Calculated properties

Task: estimate the GGA-PBE result for the barium strontium hafnium oxide BaSrHf₂O₆ (space group P4/mmm).
Answer: lattice constant a 4.166 Å, lattice constant c 8.331 Å, density 7.787 g/cm³ and mean distance to the nearest neighbour 2.247 Å

Q: What does GGA-PBE give for YSc2GaN4 (space group R3m)?
A: The formation energy is -1.32 eV/atom.

Task: estimate the GGA-PBE result for the hafnium zinc silicide Hf₄ZnSi (space group I422) (+2% [110] uniaxial strain).
Answer: density of states within about 0.2 eV of the Fermi level 1.024 states/eV per atom, energy relative to the unstrained cell 3.470 meV/atom and uniaxial stress, positive in tension 2.928 GPa

Q: What does Stillinger-Weber (force field) give for Hg₂S₃SeZn₂ (space group R3m)?
A: The elastic constant C44 is 24.94 GPa, the Poisson's ratio (Hill average) is 0.340, the longitudinal speed of sound in a polycrystal is 4.275 km/s, the transverse speed of sound in a polycrystal is 2.107 km/s and the elastic Debye temperature is 247.2 K.

Task: estimate the r²SCAN result for hafnium titanate (space group I-4m2) ((001)-plane biaxial strain: -2.4%).
Answer: hole mass (harmonic mean over directions) 3.350 m_e

Task: estimate the rSCAN result for intermetallic Au₅CuSn₆ (space group P-3m1) ((0001)-plane biaxial strain: +1.6%).
Answer: density of states within about 0.4 eV of the Fermi level 0.327 states/eV per atom

Task: estimate the r²SCAN result for the hafnium niobium nitride Hf₂NbN₃ (space group I4/mmm).
Answer: density of states within about 0.2 eV of the Fermi level 0.304 states/eV per atom

Q: What does LDA give for Ge3As4 (space group P-43m)?
A: The longitudinal speed of sound in a polycrystal is 4.306 km/s, the transverse speed of sound in a polycrystal is 2.445 km/s and the elastic Debye temperature is 288.1 K.

Task: estimate the r2SCAN+rVV10 result for TiReS2Se2 (space group P3m1) (on the lattice of SnReS2Se2).
Answer: calculated band gap 0.00 eV

Q: What does LDA give for the cobalt palladium germanide CoPdGe₂ (space group Pmn2₁) (+1.5% [100] uniaxial strain)?
A: The volume is 14.1 Å³/atom.

Q: What does GLLB-SC give for mercury sulfide (space group P3₂21)?
A: The calculated band gap is 3.19 eV.
In the lab, it shows a band gap of 2.0 eV (hexagonal, 300 K).

Task: estimate the WC result for KCdSb (space group P4/nmm) (remark: without LO-TO splitting).
Answer: highest zone-center phonon frequency 144 cm-1

Task: estimate the GGA-PBE result for platinum silicide (space group P6₃mc) (remark: doubtful: it includes the strain energy of another functional's geometry).
Answer: energy relative to the Pnma structure 283.6 meV/atom

Task: estimate the GGA-PBEsol result for the indium gallium arsenide InGaAs₂ (space group P3m1) (using the InGaSb₂ cell parameters) (remark: without LO-TO splitting).
Answer: highest zone-center phonon frequency 179 cm-1

Q: What does GGA-PBEsol give for PtNi3 (space group Pmmm) (+0.8% uniaxial strain along [010])?
A: The density of states within about 0.2 eV of the Fermi level is 1.558 states/eV per atom, the spin polarisation near the Fermi level is -71.57 %, the largest spin moment on one atom is 0.732 μB, the energy relative to the unstrained cell is 0.277 meV/atom and the uniaxial stress, positive in tension is 1.289 GPa.

Q: What does rev-vdW-DF2 give for Mo₄SeTe₇ (space group Pm)?
A: The volume is 24.8 Å³/atom.

Q: What does r²SCAN give for a free-standing 2D crystal of zinc oxide?
A: The electron affinity is 3.29 eV.

Q: What does WC give for a free-standing 2D crystal of indium monosulfide (using the InSe cell parameters)?
A: The lowest optical phonon at the zone centre (negative if imaginary) is 39.87 cm⁻¹.

Task: estimate the GGA-PBE result for Fe4Co3Ni (space group I4/mmm) (-2.4% biaxial strain in the (100) plane).
Answer: density of states within about 0.2 eV of the Fermi level 1.019 states/eV per atom, spin polarisation near the Fermi level -70.70 %, largest spin moment on one atom 2.739 μB, energy relative to the unstrained cell 15.65 meV/atom and mean in-plane stress, positive in tension -9.516 GPa

Task: estimate the MACE-MPA-0 (machine-learned potential) result for B₁₂C₂Ga (space group R-3m) (-2.4% [0001] uniaxial strain).
Answer: volume 7.7 Å³/atom

Task: estimate the GGA-PBEsol result for intermetallic ZrNb₇ (space group P2/m) ((100)-plane biaxial strain: -2.25%).
Answer: lattice constant a 2.993 Å, lattice constant b 9.029 Å, lattice constant c 5.329 Å, density 8.682 g/cm³, mean distance to the nearest neighbour 2.750 Å and shortest distance from Nb to its first shell of neighbours 2.720 Å

Q: What does GGA-PBEsol give for the hafnium titanium vanadium silicide HfTiV₂Si₄ (space group Pm) (sheared by +1.5% between the [100] and [010] axes)?
A: The density of states within about 0.2 eV of the Fermi level is 0.635 states/eV per atom, the energy relative to the unstrained cell is 1.097 meV/atom and the shear stress is 1.638 GPa.

Task: estimate the GGA-PBEsol result for intermetallic Al₂Cu (space group P-3m1).
Answer: lattice constant a 2.832 Å, lattice constant c 6.193 Å, density 4.536 g/cm³, mean distance to the nearest neighbour 2.547 Å, shortest distance from Al to its first shell of neighbours 2.547 Å and longest distance from Al to its first shell of neighbours 2.832 Å
When Al2Cu (θ, tetragonal, I4/mcm) is measured, the density is 4.34 g/cm³.

Task: estimate the MACE-MPA-0 (machine-learned potential) result for intermetallic ScAl₂ (space group Fd-3m) (using the ErAl₂ cell parameters).
Answer: longitudinal speed of sound in a polycrystal 6.885 km/s, transverse speed of sound in a polycrystal 4.363 km/s and elastic Debye temperature 526.0 K